DFT results

gas-phase reaction IrBr → Ir + Br
functional: PBE0-D3(BJ)
remark: spin-orbit coupling is treated only roughly
Ir-Br distance to the leaving ligand in the reactant: 2.280 Å
total Wiberg-Mayer bond order to the leaving ligand: 1.16
relaxed force constant of the bond that breaks: 257 N/m
Bader charge on the leaving ligand in the reactant: -0.26 e
electronic dissociation energy to unrelaxed fragments: 311 kJ/mol